First-principles data

According to DFT-LDA, the (10-10) surface of CuSe in P63/mmc (10.1 Å film) has a DOS within ~0.2 eV of EF of 0.770 states/eV per atom.

According to GGA-PBE, the (010) surface of TiTaGe2 in Amm2 (7.6 Å film) has a DOS within ~0.2 eV of EF of 0.855 states/eV per atom.

At the GGA-PBEsol level, the (100) surface of Na2LiTe3 in Cmcm (7.0 Å film) shows a DOS within ~0.2 eV of EF of 0.326 states/eV per atom.

According to BLYP, the (100) face of NiTiGeSi in Pmn2_1 (3.9 Å film) (remark: doubtful) has a DOS within ~0.2 eV of EF of 0.665 states/eV per atom.

According to r²SCAN, the (111) surface of L12 PtAu3 in Pm-3m (4.7 Å film) (remark: doubtful: the k-mesh, or the interpolation on it, may be too coarse) has a DOS within ~0.2 eV of EF of 0.487 states/eV per atom.

At the DFT-LDA level, a (100) slab of CoP (cobalt monophosphide) (about 8 Å thick) shows a DOS within ~0.2 eV of EF of 0.673 states/eV per atom.

According to GGA-PBE, the (100) face of Ca5Ba in C2/m (9.8 Å film) has a DOS within ~0.2 eV of EF of 1.563 states/eV per atom.

At the GGA-PBEsol level, MoW3Ta2 in Cmm2 shows a DOS within ~0.2 eV of EF of 0.499 states/eV per atom.

According to r2SCAN+rVV10, a (100) film of W2Ga5 (about 14 Å thick, with Ge for the outermost Ga) has a DOS within ~0.2 eV of EF of 0.480 states/eV per atom.

According to GGA-PBE, the (100) face of FeLaSi in P4/nmm (8.1 Å film) (remark: doubtful) has a DOS within ~0.2 eV of EF of 1.173 states/eV per atom.

At the GGA-PBEsol level, the (100) face of Al2Cd in Immm (10.1 Å film) (remark: doubtful) shows a DOS within ~0.2 eV of EF of 0.391 states/eV per atom.

At the DFT-LDA level, the (110) face of CoMnHf2 in P4/mmm (4.4 Å film) (remark: doubtful) shows a DOS within ~0.2 eV of EF of 1.746 states/eV per atom.

According to revPBE, the (010) face of Ti2SiGe in Cmmm (8.6 Å film) has a DOS within ~0.2 eV of EF of 0.735 states/eV per atom.

According to r²SCAN, the (001) surface of rock-salt TiN in Fm-3m (4.2 Å film) has a DOS within ~0.2 eV of EF of 0.545 states/eV per atom.

At the GGA-PBEsol level, the (100) face of PdPt in C2/m (4.6 Å film) shows a DOS within ~0.2 eV of EF of 2.220 states/eV per atom.

At the GGA-PBEsol level, the (001) face of CrMoSiGe in P2_1 (4.8 Å film) shows a DOS within ~0.2 eV of EF of 0.718 states/eV per atom, a spin polarization around the Fermi energy of 39.74 % and a largest atomic spin magnetic moment of 1.814 μB.

According to WC, the (010) face of MnP-type zirconium monotelluride (7.6 Å film) has a DOS within ~0.2 eV of EF of 0.657 states/eV per atom.

At the GGA-PBEsol level, a (001) slab of Hg (quicksilver) (about 8 Å thick, with Li for the outermost Hg) shows a DOS within ~0.2 eV of EF of 0.506 states/eV per atom.

According to RPBE, TiGeSi in F222 has a DOS within ~0.2 eV of EF of 0.372 states/eV per atom.

According to PW91, the (110) face of NbTaC2 in P4/mmm (4.4 Å film) (remark: doubtful) has a DOS within ~0.2 eV of EF of 0.380 states/eV per atom.

At the GGA-PBE level, the (0001) face of rhombohedral elemental antimony in R-3m (18.4 Å film) shows a DOS within ~0.2 eV of EF of 0.099 states/eV per atom.

According to GGA-PBE, the (100) face of NbTiGe2Si2 in C2 (4.3 Å film) (remark: doubtful: the k-mesh, or the interpolation on it, may be too coarse) has a DOS within ~0.2 eV of EF of 0.516 states/eV per atom.

At the GGA-PBEsol level, the (111) face of alpha-elemental tin in Fd-3m (15.1 Å film, hydrogen-capped) shows a DOS within ~0.2 eV of EF of 0.030 states/eV per atom and a surface energy referenced to the bulk and molecular H2 of 0.399 J m⁻².

At the r²SCAN level, the (100) face of ScLaGe in I4/mmm (8.6 Å film) shows a DOS within ~0.2 eV of EF of 1.340 states/eV per atom.

According to GGA-PBE, the (100) face of InAg3 in C2/m (5.0 Å film) (remark: doubtful) has a DOS within ~0.2 eV of EF of 0.410 states/eV per atom.

At the r²SCAN level, the (11-20) face of C3Si5 in R3m (6.4 Å film) shows a DOS within ~0.2 eV of EF of 0.196 states/eV per atom.

At the optB88-vdW level, the (110) face of Ir2MgSi in Fm-3m (6.3 Å film) shows a DOS within ~0.2 eV of EF of 0.533 states/eV per atom.

According to GGA-PBE, FePtNi in Imm2 has a DOS within ~0.2 eV of EF of 0.825 states/eV per atom, a mean Fermi speed of 3.411 10⁵ m/s, a spin polarization around the Fermi energy of -48.52 % and a largest atomic spin magnetic moment of 2.903 μB.

At the DFT-LDA level, the (110) face of Ti2CN in P4/mmm (4.3 Å film) shows a DOS within ~0.2 eV of EF of 0.374 states/eV per atom.

According to GGA-PBEsol, the (100) face of Al3InAs4 in I4/mmm (8.1 Å film) has a DOS within ~0.2 eV of EF of 0.536 states/eV per atom.

According to r²SCAN, the (001) surface of PdNi5 in P2/m (6.1 Å film) has a DOS within ~0.2 eV of EF of 1.050 states/eV per atom, a spin polarization around the Fermi energy of -74.64 % and a largest atomic spin magnetic moment of 0.880 μB.

At the GGA-PBE level, Al2Ti4CN in P-3m1 shows a DOS within ~0.2 eV of EF of 0.456 states/eV per atom.